r2SCAN+SOC run on Nb2MoN3 in P-6m2, hexagonal finished: DOS near EF (about ±0.4 eV) = 0.394 states/eV per atom
r2SCAN+D3(BJ)-ATM run on Pt2Cu in P63/mmc, (0001) surface, 19.7 Å film (remark: doubtful) finished: DOS near EF (about ±0.2 eV) = 0.900 states/eV per atom
HSE06 run on SrPtO3 in R-3, (11-20) surface, 5.5 Å film finished: computed E_gap = 0.79 eV
BEEF-vdW run on (101) MnAu4Ag surface in P4/mmm, tetragonal, 12.5 Å slab (remark: not the ground state) finished: DOS near EF (about ±0.2 eV) = 0.375 states/eV per atom, largest local magnetic moment (spin contribution) = 4.105 Bohr magnetons
r2SCAN+rVV10 run on Ca2BiAs in P4/mmm, tetragonal, neutral Bi antisite on the As site, 32-atom supercell finished: DOS near EF (about ±0.4 eV) = 0.342 states/eV per atom
PBEsol run on NbMoSeTe3 in P3m1, trigonal finished: DOS near EF (about ±0.4 eV) = 0.551 states/eV per atom, largest local magnetic moment (spin contribution) = 0.000 Bohr magnetons
PBEsol run on TaWMo2 in P4/mmm, tetragonal finished: Debye temperature (elastic) = 387.3 K
optPBE-vdW run on Sc5Fe in C2/m, (100) surface, 20.4 Å film finished: DOS near EF (about ±0.2 eV) = 1.342 states/eV per atom
TM run on Sr2H2BrI in P4mm, tetragonal finished: computed largest energy gap near the Fermi level = 3.636 eV, computed highest occupied to lowest unoccupied eigenvalue gap = 3.636 eV
PET-OMat-S (machine-learned potential) run on CrGa2Sb2 in Ibam finished: average volume per atom = 21.2 Å3/atom
BEEF-vdW run on Mo3S3Se2Te in P3m1, neutral Te interstitial, 36-atom cell (remark: doubtful) finished: net spin magnetization integrated over the cell = 0.124 Bohr magnetons, largest local magnetic moment (spin contribution) = 0.038 Bohr magnetons
PBEsol run on Sr2PtNiO6 in R-3 finished: average volume per atom = 11.6 Å3/atom